Simulation summary

With LDA, we obtain for the (010) face of Ni$_2$GeSi in Pmc2$_1$, #26 (film 5.6 angstroms in thickness) an electron work function of 4.72 eV. With PBEsol, we obtain for SnSb in P4/mmm, #123 a N(E) within ~0.2 eV of E$_F$ of 0.541 states/eV per atom. Calculations on a neutral silicon vacancy defect ($\mathrm{Vac_{Si}}$) (site 1 of 6) in SnGeSi$_3$ in R3m, #160 (supercell of 30 atoms) with PBEsol yield an average displacement of first-nearest-neighbor atoms away from the defect site of -0.520 Å and a maximum displacement of a host atom from its unrelaxed position of 1.610 Å. Calculations on a substitutional indium impurity at the germanium site ($\mathrm{In_{Ge}}$) (next to 6 S) in GeSSe in P$\bar{3}$m1, #164 (1 out of 8) with r2SCAN+rVV10 (remark: doubtful) yield a N(E) within ~0.4 eV of E$_F$ of 0.249 states/eV per atom.